First-principles data

At the HSE level, a neutral Zr interstitial in YZrP2 in R-3m (28-atom cell, from the pure elements) (remark: doubtful: it includes the strain energy of another functional's geometry) shows a defect formation energy of 5.0 eV.
At the r²SCAN level, Co substituting for Pd (site 2 of 5) in Pd12AuSn3 in P4/mmm (1 in 24) shows a substitution energy of 0.9 eV.